Calculated properties

According to PBEsol, the (1 1 0) B2 ThSb surface (16.2 Å thin film) has a work function of 3.62 eV.
According to revTPSS, P substituting for O (next to 1 Te) in γ-TeO2 (P212121) (12.5% P) has a cell spin magnetic moment of 1 μ_B and a maximum local spin moment of 0.364 μ_B.
At the PET-OMat-S (machine-learned potential) level, the (100) surface of SmAu2Si2 (I4/mmm) (4.3 Å film) shows a surface formation energy of 1.06 J/m².
According to PBEsol, a Co_Al^× center in tetragonal Mn2IrRhCo2Al2 (#115) (calculated in a cell of 32 atoms) has an electronic DOS in a window of about ±0.4 eV centered on the Fermi energy of 0.678 states/eV per atom, a spin polarization near the Fermi level of 43.40 %, a cell spin magnetic moment of 36.3 μ_B and a maximum local spin moment of 3.037 μ_B.
According to r2SCAN, a neutral S vacancy in USiS (P4/nmm) (24-atom cell) has an electronic DOS in a window of about ±0.4 eV centered on the Fermi energy of 0.895 states/eV per atom, a spin polarization near the Fermi level of 56.76 %, a cell spin magnetic moment of 17.2 μ_B and a maximum local spin moment of 2.170 μ_B.
According to r²SCAN+rVV10, a neutral Co vacancy in CrRu2Co (P4/mmm) (32-atom cell, from the pure elements) (remark: doubtful) has an E_f of 2.56 eV.
At the HSE06 level, a Mg_In^× center in tetragonal Mg9In2Al (#123) (calculated in a cell of 48 atoms) shows an electronic DOS in a window of about ±0.4 eV centered on the Fermi energy of 0.349 states/eV per atom.
At the MS0 level, a V_Si^× center in tetragonal SrPd2GaSi (#129) (40-atom simulation cell, with respect to the elemental phases) (remark: doubtful: it includes the strain energy of another functional's geometry) shows an E_f of 1.22 eV.
According to r2SCAN, the (10-10) hexagonal Hf2Fe3Sn surface (#194) (4.4 Å thin film) (remark: doubtful: it includes the strain energy of another functional's geometry) has a surface formation energy of 2.39 J/m².
According to r2SCAN, the (001) surface of BaIr2 (P4332) (6.7 Å film) has a work function of 3.20 eV.
According to HSE06, Co3LiGa2 (P4/mmm) (remark: doubtful) has a mean atomic volume of 12.8 A^3/atom.
According to PBEsol, tetragonal LaAgO (#129) has a K_0 of 67 GPa.
At the rev-vdW-DF2 level, a V_Ga^× center in tetragonal BaPt2Ga2 (#139) (25-atom simulation cell, with respect to the elemental phases) (remark: doubtful: it includes the strain energy of another functional's geometry) shows an E_f of 1.51 eV.
According to vdW-DF2, an Au_Bi center (site 2 of 3) in trigonal BiTe (#164) (1 in every 18 substituted) has a calculated widest DOS gap near the Fermi level E_F of 0.245 eV and a calculated energy of the lowest unoccupied state relative to the highest occupied state of 0.000 eV.
At the LDA level, the (0 0 1) orthorhombic TiCoP surface (#62) (6.8 Å thin film) shows a work function of 3.95 eV.
At the BLYP level, an Ir_Ru center in hexagonal Mg7Y3Ru (#194) (1 in every 4 substituted) shows an electronic DOS in a window of about ±0.4 eV centered on the Fermi energy of 0.675 states/eV per atom.